Compound  Space group  Case  Theory  Remark  Result
HfZrO₄ (HZO)  Pc, #7  S-for-O substitution, polar orthorhombic phase, Hf and Zr in alternate (001) planes, charge +1, spin 1/2, on the O site with 2 Hf and 1 Zr at a mean 2.11 Å, about C1 symmetry, nucleus: O with 2 Zr at 2.14 to 2.28 Å and 2 Hf at 2.15 to 2.30 Å, 2.75 Å from the atom with the most spin  PBEsol on HSE06 geometries  this charge is never the stable one  isotropic ¹⁷O HFCC -12.0 MHz; electron–nuclear dipolar coupling constant T for ¹⁷O (A∥ = A_iso + 2T) -9.63 MHz; ¹⁷O NQCC 1.06 MHz; Voronoi spin population of the atom 0.063 electrons
rutile SnO2  P42/mnm  Pt on Sn's site, charge +1, spin 1/2, about D2h symmetry, nucleus: O with 1 Pt at 2.00 Å and 2 Sn at 2.08 to 2.11 Å, 2.0 Å from the atom with the most spin, mean of 4 alike  DD-PBE0 on HSE06 geometries  -  isotropic ¹⁷O HFCC -2.75 MHz; electron–nuclear dipolar coupling constant T for ¹⁷O (A∥ = A_iso + 2T) -5.63 MHz; ¹⁷O NQCC 8.36 MHz; Voronoi spin population of the atom 0.028 electrons
monoclinic zirconia  -  F-for-O substitution neighboring a Ga-for-Zr substitution, charge -1, spin 1/2, on the O site with 3 Zr at a mean 2.09 Å, about C1 symmetry, nucleus: O with 1 Ga at 1.92 Å and 2 Zr at 2.01 to 2.11 Å, 1.92 Å from the atom with the most spin  DD-PBE0 on HSE06 geometries  this charge is never the stable one  isotropic ¹⁷O HFCC -63.7 MHz; electron–nuclear dipolar coupling constant T for ¹⁷O (A∥ = A_iso + 2T) -7.01 MHz; ¹⁷O NQCC -1.90 MHz; Voronoi spin population of the atom 0.050 electrons
alpha-alumina  -  Y-for-Al substitution neighboring a Zn-for-Al substitution, charge 0, spin 1/2, about C1 symmetry, nucleus: O with 3 Al at 1.87 to 1.98 Å, with the most spin  HSE06  -  isotropic ¹⁷O HFCC -50.8 MHz; electron–nuclear dipolar coupling constant T for ¹⁷O (A∥ = A_iso + 2T) -109 MHz; ¹⁷O NQCC -11.1 MHz; quadrupole asymmetry parameter 0.24; Voronoi spin population of the atom 0.674 electrons; N_s↑ − N_s↓ in the atom's PAW sphere 0.011 electrons
α-quartz silica  -  Pb-for-Si substitution, charge -1, spin 1/2, about C1 symmetry, nucleus: O with 2 Si at 1.59 to 1.60 Å, 4.52 Å from the atom with the most spin  HSE06  -  isotropic ¹⁷O HFCC -8.59 MHz; electron–nuclear dipolar coupling constant T for ¹⁷O (A∥ = A_iso + 2T) -1.54 MHz; ¹⁷O NQCC -5.17 MHz; quadrupole asymmetry parameter 0.25; Voronoi spin population of the atom 0.009 electrons; N_s↑ − N_s↓ in the atom's PAW sphere 0.001 electrons
argutite (germanium dioxide)  -  Al-for-Ge substitution neighboring an Al-for-Ge substitution, charge 0, spin 1, about Cs symmetry, nucleus: O with 2 Ge at 1.88 Å and 1 Al at 1.89 Å, 2.65 Å from the atom with the most spin, mean of 2 alike  PBEsol on HSE06 geometries  not a gapped ground state in this method  isotropic ¹⁷O HFCC -2.54 MHz; electron–nuclear dipolar coupling constant T for ¹⁷O (A∥ = A_iso + 2T) -3.94 MHz; ¹⁷O NQCC 6.11 MHz; Voronoi spin population of the atom 0.060 electrons
β-gallium oxide  -  Be-for-Ga substitution, charge +1, spin 1, on the Ga site with 4 O at a mean 1.84 Å, about C1 symmetry, nucleus: O with 3 Ga at 1.87 to 1.99 Å, 4.65 Å from the atom with the most spin  PBEsol on HSE06 geometries  a lower, rearranged state exists  isotropic ¹⁷O HFCC -15.4 MHz; electron–nuclear dipolar coupling constant T for ¹⁷O (A∥ = A_iso + 2T) -19.1 MHz; ¹⁷O NQCC 1.31 MHz; Voronoi spin population of the atom 0.239 electrons
ZnO (zinc oxide)  -  Re-for-Zn substitution, charge +2, spin 3/2, about Cs symmetry, nucleus: O with 1 Re at 1.98 Å and 3 Zn at 1.99 to 2.09 Å, 1.98 Å from the atom with the most spin, mean of 2 alike  PBEsol on HSE06 geometries  another electronic state than HSE06's  isotropic ¹⁷O HFCC -17.4 MHz; electron–nuclear dipolar coupling constant T for ¹⁷O (A∥ = A_iso + 2T) 3.83 MHz; ¹⁷O NQCC -3.03 MHz; Voronoi spin population of the atom 0.138 electrons
anatase TiO2  I41/amd  Cr on Ti's site, charge +1, spin 1/2, about Cs symmetry, nucleus: O with 1 Cr at 1.78 Å and 2 Ti at 2.02 to 2.03 Å, 1.78 Å from the atom with the most spin  PBEsol on HSE06 geometries  -  isotropic ¹⁷O HFCC 2.70 MHz; electron–nuclear dipolar coupling constant T for ¹⁷O (A∥ = A_iso + 2T) -6.36 MHz; ¹⁷O NQCC -1.56 MHz; Voronoi spin population of the atom -0.007 electrons
baddeleyite-type hafnium oxide  -  vanadium-for-Hf substitution, charge +2, spin 1/2, about C1 symmetry, nucleus: O with 3 Hf at 2.14 to 2.20 Å and 1 O at 2.44 Å, with the most spin  DD-PBE0 on HSE06 geometries  a lower, rearranged state exists  isotropic ¹⁷O HFCC -46.1 MHz; electron–nuclear dipolar coupling constant T for ¹⁷O (A∥ = A_iso + 2T) -115 MHz; ¹⁷O NQCC -12.0 MHz; Voronoi spin population of the atom 0.735 electrons
MgO (magnesium oxide)  -  Tc-for-Mg substitution, charge +3, spin 1, about D4h symmetry, nucleus: O with 1 Tc at 2.01 Å and 5 Mg at 2.16 to 2.28 Å, 2.01 Å from the atom with the most spin, mean of 2 alike  HSE06  -  isotropic ¹⁷O HFCC -3.20 MHz; electron–nuclear dipolar coupling constant T for ¹⁷O (A∥ = A_iso + 2T) 4.80 MHz; ¹⁷O NQCC -3.46 MHz; quadrupole asymmetry parameter 0.00; Voronoi spin population of the atom 0.104 electrons; N_s↑ − N_s↓ in the atom's PAW sphere 0.001 electrons
sinoite (disilicon dinitride oxide)  -  Ni-for-Si substitution, charge -2, spin 1, about C1 symmetry, nucleus: O with 1 Si at 1.57 Å and 1 Ni at 1.88 Å, 1.88 Å from the atom with the most spin  HSE06  -  isotropic ¹⁷O HFCC -15.2 MHz; electron–nuclear dipolar coupling constant T for ¹⁷O (A∥ = A_iso + 2T) -2.39 MHz; ¹⁷O NQCC -2.56 MHz; quadrupole asymmetry parameter 0.48; Voronoi spin population of the atom 0.047 electrons; N_s↑ − N_s↓ in the atom's PAW sphere 0.003 electrons
HfSiO4  I41/amd  B on Si's site next to Si on Hf's site, charge -2, spin 1/2, about Cs symmetry, nucleus: O with 1 Si at 1.63 Å and 2 Hf at 2.08 to 2.34 Å, 4.71 Å from the atom with the most spin  DD-PBE0 on HSE06 geometries  -  isotropic ¹⁷O HFCC -8.16 MHz; electron–nuclear dipolar coupling constant T for ¹⁷O (A∥ = A_iso + 2T) -1.03 MHz; ¹⁷O NQCC -2.90 MHz; Voronoi spin population of the atom 0.006 electrons
ZrSiO₄ (zirconium silicate)  I4₁/amd, #141  F-for-O substitution neighboring a F-for-O substitution, charge +1, spin 1/2, about C2 symmetry, nucleus: O with 1 Si at 1.64 Å and 2 Zr at 2.14 to 2.33 Å, 2.33 Å from the atom with the most spin, mean of 2 alike  DD-PBE0 on HSE06 geometries  this charge is never the stable one  isotropic ¹⁷O HFCC 0.84 MHz; electron–nuclear dipolar coupling constant T for ¹⁷O (A∥ = A_iso + 2T) -1.03 MHz; ¹⁷O NQCC -3.12 MHz; Voronoi spin population of the atom 0.014 electrons
hexagonal lanthanum oxide  -  Cr-for-La substitution, charge -1, spin 2, about C1 symmetry, nucleus: O with 1 Cr at 2.11 Å and 5 La at 2.67 to 2.97 Å, 2.11 Å from the atom with the most spin  r²SCAN on HSE06 geometries  in a test radical the isotropic part was over 25% off the all-electron value  isotropic ¹⁷O HFCC -0.60 MHz; electron–nuclear dipolar coupling constant T for ¹⁷O (A∥ = A_iso + 2T) 1.47 MHz